Computed values

compound; space group; case; method; remark; result
Rb2KAu3Bi2; R-3m; neutral Au interstitial (Au_i), 32 atoms per supercell, pure elements as reference; SevenNet-0+D3(BJ) (machine-learned potential); -; formation energy 0.42 eV
HfPd4In3; I4/mmm; (100) surface, 4.6 Å film; hybrid DFT (HSE06); -; calculated band gap 0.00 eV
Mg2CdY3Cu3; Amm2; -; DFT (LDA); doubtful: it includes the strain energy of another functional's geometry; formation energy -0.24 eV per atom
Cs2SnZn2Te4; P-1; -; HSE12s+SOC; -; "calculated widest gap near the Fermi level 0.955 eV; calculated gap between filled and empty levels 0.955 eV"
Pd4AgO8; C2/m; (110) surface, 10.4 Å film; r²SCAN+rVV10; -; work function 6.60 eV
Tl2CrFI3; Immm; -; DFT-PBEsol; -; volume 29.8 Å³ per atom
GeSbTe3; -; substitutional P impurity at the Sb site (P_Sb) in a sheet, site fraction 1/8; r²SCAN+SOC; doubtful: it includes the strain energy of another functional's geometry; substitution energy 0.89 eV
BaRh2Si9; P-1; neutral Rh vacancy (V_Rh) (site 1 of 2), 48 atoms per supercell, pure elements as reference; DFT (LDA); doubtful: it includes the strain energy of another functional's geometry; formation energy 4.31 eV
CaLaCo4As4; P4/mmm; -; DFT (r2SCAN); -; "density of states within about 0.2 eV of the Fermi level 0.491 states/eV per atom; spin polarisation near the Fermi level -1.64 %; largest spin moment on one atom 0.926 μB"
Zr2AuB2; Cmmm; (110) surface, slab thickness = 12.2 Å; PET-MAD-S 1.6 (machine-learned potential); -; surface energy 2.49 J/m²
Y4N2Te3; C2/m; (010) surface, slab thickness = 8.1 Å; hybrid DFT (HSE06); -; calculated band gap 1.98 eV
MnPdO4; C2/m; isolated sheet, 1 monolayer; HISS; not the ground state; electron effective mass 0.72 electron masses